First-principles data

[r2SCAN] Cd4HgSe5 [R3m], (11-20) surface, 6.5 Å film: surface formation energy = 0.4 J m-2
[HSE06] (100)-oriented LaAgO surface [P4/nmm, tetragonal], 12.0 Å thick (remark: doubtful: it includes the strain energy of another functional's geometry): surface formation energy = 0.7 J m-2
[r2SCAN+rVV10] Pb2PdCl6 [P21/c], (001) surface, 4.0 Å film (remark: doubtful: it includes the strain energy of another functional's geometry): surface formation energy = 0.2 J m-2
[BLYP] (110)-oriented Sc₄ZrPd₅ surface [P4/mmm, tetragonal], 9.1 Å thick (remark: doubtful: it includes the strain energy of another functional's geometry): surface formation energy = 1.0 J m-2
[PET-OMat-S (machine-learned potential)] MgZn2Te3 [Cc], (010) surface, 13.2 Å film: surface formation energy = 0.3 J m-2
[r2SCAN] CsAu2P [Cmcm], (010) surface, 21.6 Å film: surface formation energy = 0.2 J m-2
[r2SCAN+rVV10] (010)-oriented Ca₂RuSi₂ surface [C2/m, monoclinic], 8.5 Å thick (remark: doubtful: it includes the strain energy of another functional's geometry): surface formation energy = 1.4 J m-2
[MACE-MPA-0 (machine-learned potential)] (11-20)-oriented RuCo₃ surface [P-6m2, hexagonal], 3.8 Å thick: surface formation energy = 2.6 J m-2
[HSE06] AgCl [P42/mnm], (100) surface, 10.6 Å film (remark: doubtful: it includes the strain energy of another functional's geometry): surface formation energy = 0.1 J m-2
[r2SCAN+rVV10] (010)-oriented GaAl₄P₂Sb₃ surface [Cm, monoclinic], 8.3 Å thick (remark: doubtful: it includes the strain energy of another functional's geometry): surface formation energy = 0.8 J m-2
[r2SCAN+SOC] (10-10)-oriented Sc₂SiTe surface [R-3m, rhombohedral], 6.8 Å thick (remark: doubtful: it includes the strain energy of another functional's geometry): surface formation energy = 1.0 J m-2
[PBEsol] (110)-oriented La₂PdGa surface [P4/mmm, tetragonal], 5.1 Å thick: surface formation energy = 0.9 J m-2
[PBEsol] (010)-oriented Rb₂TlBr₃ surface [Immm, orthorhombic], 10.1 Å thick: surface formation energy = 0.1 J m-2
[HSE06] (10-11)-oriented SrOs₂O₆ surface [P-31m, trigonal], 10.2 Å thick (remark: doubtful: it includes the strain energy of another functional's geometry): surface formation energy = 0.4 J m-2
[WC] (111)-oriented antifluorite magnesium germanide surface [Fm-3m, cubic], 14.7 Å thick (remark: doubtful: it includes the strain energy of another functional's geometry): surface formation energy = 0.6 J m-2
[r2SCAN] AuO [I41/a], (110) surface, 12.0 Å film: surface formation energy = 0.8 J m-2
[PBEsol] (001)-oriented CsBeF₃ surface [P2₁2₁2₁, orthorhombic], 6.5 Å thick: surface formation energy = 0.1 J m-2
[r2SCAN] (10-10)-oriented delafossite YCuO₂ surface [R-3m, rhombohedral], 5.1 Å thick (remark: doubtful: it includes the strain energy of another functional's geometry): surface formation energy = 2.0 J m-2
[HSE06] (11-20)-oriented TaVMoC₂ surface [R3m, rhombohedral], 4.5 Å thick (remark: doubtful: it includes the strain energy of another functional's geometry): surface formation energy = 3.2 J m-2
[PET-OMat-S (machine-learned potential)] (11-20)-oriented NiB₄ surface [R-3m, rhombohedral], 5.8 Å thick: surface formation energy = 2.0 J m-2
[MACE-MPA-0 (machine-learned potential)] (010)-oriented Hf₃TiIn surface [Cmcm, orthorhombic], 11.3 Å thick: surface formation energy = 1.2 J m-2
[MACE-MPA-0 (machine-learned potential)] (010)-oriented MgSc₆Cu₅ surface [Cmmm, orthorhombic], 6.9 Å thick: surface formation energy = 1.2 J m-2
[MACE-MPA-0+D3(BJ) (machine-learned potential)] (11-20)-oriented KHBr₂ surface [P6₃/mmc, hexagonal], 7.7 Å thick: surface formation energy = 0.2 J m-2
[HSEsol] (100)-oriented MnFeCoNi surface [I-4m2, tetragonal], 3.5 Å thick (remark: doubtful: it includes the strain energy of another functional's geometry): surface formation energy = 1.4 J m-2